First-principles data

Within a study of an altermagnet's splitting in HSE06 (with r2SCAN's k-mesh correction), monoclinic Ba3MgMn2O6 in C2, No. 5 (remark: from a coarse k-mesh) is found to have a mean altermagnetic spin-splitting energy calculated with the HSE06 hybrid functional of 0.036 eV.

Within a study of an altermagnet's splitting in HSE06 (with r2SCAN+U's k-mesh correction), orthorhombic CoBrCl in Pmn21, No. 31 (remark: from a coarse k-mesh) is found to have a mean altermagnetic spin-splitting energy calculated with the HSE06 hybrid functional of 0.050 eV.

Within a study of an altermagnet's splitting in HSE06 (with r2SCAN's k-mesh correction), LiCoF4 in P21 (remark: from a coarse k-mesh) is found to have a mean altermagnetic spin-splitting energy calculated with the HSE06 hybrid functional of 0.044 eV.

monoclinic Cu2PdF6 in P21/c, No. 14 was studied in a study of an altermagnet's splitting in HSE06 (with r2SCAN's k-mesh correction) (remark: from a coarse k-mesh), where its mean altermagnetic spin-splitting energy calculated with the HSE06 hybrid functional equals 0.084 eV.

Within a study of an altermagnet's splitting in HSE06 (with r2SCAN's k-mesh correction), monoclinic NaSrCu2F7 in C2/c, No. 15 (remark: from a coarse k-mesh) is found to have a mean altermagnetic spin-splitting energy calculated with the HSE06 hybrid functional of 0.047 eV.

MnSbO2F in Cc was studied in a study of an altermagnet's splitting in HSE06 (with r2SCAN+U's k-mesh correction), where its mean altermagnetic spin-splitting energy calculated with the HSE06 hybrid functional equals 0.027 eV.

orthorhombic FeCrBr4 in P21212, No. 18 was studied in a test of r2SCAN+U+rVV10's magnetic order (no splitting calculated), where its mean altermagnetic spin-splitting energy calculated with the HSE06 hybrid functional equals 0.000 eV.

monoclinic RuOF3 in C2, No. 5 was studied in a study of an altermagnet's splitting in HSE06 (with r2SCAN's k-mesh correction) (remark: from a coarse k-mesh), where its mean altermagnetic spin-splitting energy calculated with the HSE06 hybrid functional equals 0.061 eV.

Within a study of an altermagnet's splitting in HSE06 (with r2SCAN's k-mesh correction), tetragonal ZnMnCrO4 in P43, No. 78 (remark: from a coarse k-mesh) is found to have a mean altermagnetic spin-splitting energy calculated with the HSE06 hybrid functional of 0.048 eV.

monoclinic NaFeMo2O8 in C2/c, No. 15 was studied in a test of r2SCAN+U's magnetic order (no splitting calculated), where its mean altermagnetic spin-splitting energy calculated with the HSE06 hybrid functional equals 0.000 eV.

tetragonal Mg4Mn2TiO8 in I4/mmm, No. 139 was studied in a study of an altermagnet's splitting in HSE06 (with r2SCAN's k-mesh correction) (remark: from a coarse k-mesh), where its mean altermagnetic spin-splitting energy calculated with the HSE06 hybrid functional equals 0.076 eV.

Within a study of an altermagnet's splitting in HSE06 (with r2SCAN+rVV10's k-mesh correction), monoclinic CoMnPN3 in Cm, No. 8 (remark: from a coarse k-mesh) is found to have a mean altermagnetic spin-splitting energy calculated with the HSE06 hybrid functional of 0.077 eV.

Within a study of an altermagnet's splitting in HSE06 (with r2SCAN's k-mesh correction), orthorhombic CsFeSeF in Ima2, No. 46 is found to have a mean altermagnetic spin-splitting energy calculated with the HSE06 hybrid functional of 0.023 eV.

Within a study of an altermagnet's splitting in HSE06 (with r2SCAN+U's k-mesh correction), VOF2 in Pna21 is found to have a mean altermagnetic spin-splitting energy calculated with the HSE06 hybrid functional of 0.004 eV.

monoclinic CuFeOF3 in P21, No. 4 was studied in a study of an altermagnet's splitting in HSE06 (with r2SCAN+rVV10's k-mesh correction), where its mean altermagnetic spin-splitting energy calculated with the HSE06 hybrid functional equals 0.045 eV.

CoNbO4 in I41md was studied in a test of r2SCAN+U's magnetic order (no splitting calculated), where its mean altermagnetic spin-splitting energy calculated with the HSE06 hybrid functional equals 0.000 eV.

perovskite MnGeO3 was studied in a study of an altermagnet's splitting in HSE06 (with r2SCAN+U's k-mesh correction) (remark: from a coarse k-mesh), where its mean altermagnetic spin-splitting energy calculated with the HSE06 hybrid functional equals 0.018 eV.

tetragonal Ni5TiO2F10 in P-421m, No. 113 was studied in a test of r2SCAN+U's magnetic order (no splitting calculated), where its mean altermagnetic spin-splitting energy calculated with the HSE06 hybrid functional equals 0.000 eV.

Within a test of r2SCAN+rVV10's magnetic order (no splitting calculated), orthorhombic CsCr2F6 in Imma, No. 74 is found to have a mean altermagnetic spin-splitting energy calculated with the HSE06 hybrid functional of 0.000 eV.

Within a study of an altermagnet's splitting in HSE06 (with r2SCAN+U+rVV10's k-mesh correction), CsCrCl3 in Cc is found to have a mean altermagnetic spin-splitting energy calculated with the HSE06 hybrid functional of 0.043 eV.

tetragonal K2Mn2OS2 in I4/mmm, No. 139 was studied in a study of an altermagnet's splitting in HSE06 (with r2SCAN+rVV10's k-mesh correction), where its mean altermagnetic spin-splitting energy calculated with the HSE06 hybrid functional equals 0.583 eV.

Within a test of r2SCAN's magnetic order (no splitting calculated), Cs3MnH5 in I4/mcm is found to have a mean altermagnetic spin-splitting energy calculated with the HSE06 hybrid functional of 0.000 eV.

Within a test of r2SCAN+U's magnetic order (no splitting calculated), tetragonal FeTaO4 in P-421m, No. 113 is found to have a mean altermagnetic spin-splitting energy calculated with the HSE06 hybrid functional of 0.000 eV.

Within a test of r2SCAN+U's magnetic order (no splitting calculated), orthorhombic CoMoO(PO4) in Imma, No. 74 is found to have a mean altermagnetic spin-splitting energy calculated with the HSE06 hybrid functional of 0.000 eV.

perovskite TlCrO3 was studied in a study of an altermagnet's splitting in HSE06 (with r2SCAN's k-mesh correction), where its mean altermagnetic spin-splitting energy calculated with the HSE06 hybrid functional equals 0.029 eV.

Within a study of an altermagnet's splitting in HSE06 (with r2SCAN+U's k-mesh correction), NiPtO3 in R3c (remark: from a coarse k-mesh) is found to have a mean altermagnetic spin-splitting energy calculated with the HSE06 hybrid functional of 0.024 eV.

tetragonal Ba2MoO4 in I4/mmm, No. 139 was studied in a test of r2SCAN+U's magnetic order (no splitting calculated), where its mean altermagnetic spin-splitting energy calculated with the HSE06 hybrid functional equals 0.000 eV.

tetragonal LiMnSb in P4222, No. 93 was studied in a study of an altermagnet's splitting in HSE06 (with r2SCAN's k-mesh correction) (remark: from a coarse k-mesh), where its mean altermagnetic spin-splitting energy calculated with the HSE06 hybrid functional equals 0.035 eV.

monoclinic AgNi2F6 in P21/c, No. 14 was studied in a study of an altermagnet's splitting in HSE06 (with r2SCAN+U's k-mesh correction), where its mean altermagnetic spin-splitting energy calculated with the HSE06 hybrid functional equals 0.030 eV.

rutile MnO2 was studied in a study of an altermagnet's splitting in HSE06 (with r2SCAN+U+rVV10's k-mesh correction) (remark: from a coarse k-mesh), where its mean altermagnetic spin-splitting energy calculated with the HSE06 hybrid functional equals 0.101 eV.

Within a test of r2SCAN+U's magnetic order (no splitting calculated), tetragonal WO2 in P42/mnm, No. 136 is found to have a mean altermagnetic spin-splitting energy calculated with the HSE06 hybrid functional of 0.000 eV.

Within a study of an altermagnet's splitting in HSE06 (with r2SCAN+U's k-mesh correction), orthorhombic NiCl2 in Pnnm, No. 58 (remark: from a coarse k-mesh) is found to have a mean altermagnetic spin-splitting energy calculated with the HSE06 hybrid functional of 0.057 eV.